Calculated properties

[DFT-r2SCAN] orthorhombic intermetallic Sc11Mg13 in Cmmm: magnetic polarization J = 0.012 T, spin polarization at the Fermi level = 0.0 %
[DFT-r2SCAN] tetragonal sodium gold oxide (Na2AuO2) in I4/mmm: magnetic polarization J = 0.16 T, spin polarization at the Fermi level = -91 %
[DFT-r2SCAN] orthorhombic intermetallic FeCoNi2 in Cmmm: magnetic polarization J = 1.66 T, spin polarization at the Fermi level = -60 %
[DFT-r2SCAN] trigonal intermetallic Co2Ga3 in P-3m1: magnetic polarization J = 0.23 T, spin polarization at the Fermi level = -43 %
[DFT-r2SCAN] cubic silver cobalt chromium selenide (AgCoCr4Se8) in F-43m: magnetic polarization J = 0.35 T, spin polarization at the Fermi level = 52 %
[DFT-r2SCAN] tetragonal intermetallic CoPd12Sn3 in P4/mmm: magnetic polarization J = 0.16 T, spin polarization at the Fermi level = -21 %
[r²SCAN+U] triclinic Lu2CuGe4O12 in P-1: magnetic polarization J = 0.048 T
[DFT-r2SCAN] hexagonal zirconium manganese germanide (Zr6MnGe2) in P-62m: magnetic polarization J = 0.15 T, spin polarization at the Fermi level = 50 %
[r²SCAN+U] rhombohedral chromium vanadium fluoride (CrVF6) in R-3: magnetic polarization J = 0.61 T
[r²SCAN+U+rVV10] tetragonal cesium cobalt bromide (Cs3CoBr5) in I4/mcm: magnetic polarization J = 0.10 T
[DFT-r2SCAN] triclinic Li6CuB4O10 in P-1: magnetic polarization J = 0.059 T
[r²SCAN+rVV10] Rb4CdPu3S8 in R-3m: magnetic polarization J = 0.37 T, spin polarization at the Fermi level = 100 %
[DFT-r2SCAN] tetragonal intermetallic YScAg in I4mm: magnetic polarization J = 0.24 T, spin polarization at the Fermi level = 20 %
[DFT-r2SCAN] rhombohedral intermetallic Hf2NbFe8Al in R3m: magnetic polarization J = 1.07 T, spin polarization at the Fermi level = -3 %
[DFT-r2SCAN] monoclinic intermetallic Sc3Ag2In4 in C2/m: magnetic polarization J = 0.083 T, spin polarization at the Fermi level = 16 %
[DFT-r2SCAN] orthorhombic intermetallic Ba8MgGa2 in Imm2: magnetic polarization J = 0.052 T, spin polarization at the Fermi level = 51 %